First-principles data

Crystal	Space group	Case	Functional	Remark	Result
Pd	Fm-3m	interstitial I, most stable site, I next to 10 Pd, host Pd displaced off the lattice sites	r2SCAN meta-GGA	run without spin, though r2SCAN would give the crystal moments	lowest of the three local vibrational mode energies of I (host atoms fixed) 21 meV; energy quantum of the second-highest of the three localised iodine vibrations with the host held fixed 21 meV; vibrational quantum hν of I in a rigid host (stiffest of three modes) 28 meV
TiSi2O6 with an amorphous structure	-	one Xe atom, at one cell's bottleneck, in a ring of 4 Ti, 4 Si and 8 O atoms, centred 1.49 Å from the nearest atom of the undisturbed glass, closest contact Xe to O 2.76 Å	PBE0-D3(BJ) on r2SCAN+rVV10 geometries	not checked against measurements; a learned potential made the glass; bonds of the glass change	activation energy of permeability (peak of the lowest-barrier path across the glass, gas-phase reference) 2.90 eV